Task: estimate the RPBE on rescaled r2SCAN geometries result for the Mn_Al + O_i defect complex in Al in Fm-3m (supercell with 108 lattice sites) (remark: not checked against measurements; takes r2SCAN's k-mesh correction, which is too large for this functional; may not be converged with the k-mesh; only an order of magnitude, with no vibrational entropy).
Answer: log10 of the equilibrium association constant K = [XY]/([X][Y]) in dilute solution at 100 °C (pair and free-solute concentrations per host atom) 1.8 and log10 of the equilibrium association constant K = [XY]/([X][Y]) in dilute solution at 400 °C (pair and free-solute concentrations per host atom) 1.5

Q: What does RPBE on rescaled r2SCAN geometries give for an interstitial hydrogen atom paired with a substitutional sulfur atom on the copper site in Cu in Fm-3m (supercell with 108 lattice sites) (remark: not checked against measurements; only an order of magnitude, with no vibrational entropy)?
A: The log10 of the equilibrium association constant K = [XY]/([X][Y]) in dilute solution at 100 °C (pair and free-solute concentrations per host atom) is 1.6 and the log10 of the equilibrium association constant K = [XY]/([X][Y]) in dilute solution at 400 °C (pair and free-solute concentrations per host atom) is 1.4.

Task: estimate the r²SCAN result for the F-O complex (off-center substitutional F at the Mo site, interstitial O) in Mo in Im-3m (supercell with 108 lattice sites) (remark: not checked against measurements; may include binding to the vacancy beside F; the interaction reaches far, so further shells and periodic images may matter; only an order of magnitude, with no vibrational entropy).
Answer: log10 of the equilibrium association constant K = [XY]/([X][Y]) in dilute solution at 100 °C (pair and free-solute concentrations per host atom) 35.4 and log10 of the equilibrium association constant K = [XY]/([X][Y]) in dilute solution at 400 °C (pair and free-solute concentrations per host atom) 19.4